Formula & System & Theory & Remark & Result \\
\hline
ferroelectric Pca2_1 Hf0.5Zr0.5O2(001) film sandwiched between W(110) electrodes under short-circuit conditions & 8 cation planes thick, ordered alloy, bcc W strained to fit the film, abrupt single-domain model, polarization counted from cubic fluorite, with Ta in place of all the outermost cations and 1/2 O added for each outermost cation at its top interface & PBEsol on r²SCAN+rVV10 geometries & not checked against measurements & interface-averaged electron Schottky barrier in the up-polarized state minus that in the down-polarized state -0.53 eV; excess energy of the P↑ state over the P↓ state -0.35 J/m2 \\
ferroelectric Pca2_1 Hf0.5Zr0.5O2(001) film sandwiched between Mo(110) electrodes under short-circuit conditions & 8 cation planes thick, ordered alloy, bcc Mo strained to fit the film, single domain, polarization counted from cubic fluorite, with Si in place of all the outermost cations at its top interface & RPBE on r²SCAN+rVV10 geometries & not checked against measurements; an interface reacted & interface-averaged electron Schottky barrier in the up-polarized state minus that in the down-polarized state -0.26 eV; excess energy of the P↑ state over the P↓ state 0.34 J/m2 \\
ferroelectric Pca2_1 Hf0.5Zr0.5O2(111) film sandwiched between Ru(0001) electrodes under short-circuit conditions & 6 cation planes thick, ordered alloy, hcp Ru strained to fit the film, abrupt single-domain model, polarization counted from cubic fluorite, with Si in place of all the outermost cations at its top interface & r²SCAN+rVV10 & not checked against measurements & interface-averaged electron Schottky barrier in the up-polarized state minus that in the down-polarized state 0.25 eV; excess energy of the P↑ state over the P↓ state -0.08 J/m2; top-contact voltage for zero energy difference between opposite polarizations, to linear order 0.11 V \\